Computed values

According to DFT (r2SCAN), SrPtGe (P213) has an imaginary part of the dielectric constant due to interband transitions at 3 eV of 12 and an imaginary part of the dielectric constant due to interband transitions at 5 eV of 4.7. According to DFT (r2SCAN), RhAuIn2 (P4/mmm) has a ρλ product along the least favorable axis of 11.8 ×10⁻¹⁶ Ω m². According to DFT (r2SCAN), Ba3In2Ga3 (P6_3/mmc) has a first-neighbor distance r(Ga–Ga) of 2.54 Å, a shortest In–Ga bond length of 2.81 Å, a first-neighbor distance r(Ba–Ba) of 3.47 Å and a shortest Ba–Ga bond length of 3.65 Å. According to DFT (r2SCAN), Mg2Pd5Pt4 (P-1) has a C44 of 60.6 GPa, a C55 of 73.3 GPa, a C66 of 51.8 GPa, a C14 of 7.1 GPa, a C15 of -6.4 GPa and a C16 of 21.0 GPa.